[BEEF-vdW on rev-vdW-DF2 geometries] clean monoclinic HfO2(001), ordered monolayer of the alcohol C4H10O (R-OH → RO* + H*, R = butyl, H* on a surface anion) (remark: this kind of calculation missed its lab check): coverage Γ with the lowest energy per adsorbed molecule (2.53 or 3.79) = 2.53 molecules/nm²
[BEEF-vdW on rev-vdW-DF2 geometries] bare Cu(111) substrate, ordered monolayer of the thiol C8H18S (R-SH → RS* + ½ H2, R = octyl) (remark: this kind of calculation missed its lab check; without the metal adatoms that real thiolates bind): surface density that minimises the energy per adsorbed molecule (3.64, 4.55 and 5.21 compared) = 4.55 molecules/nm²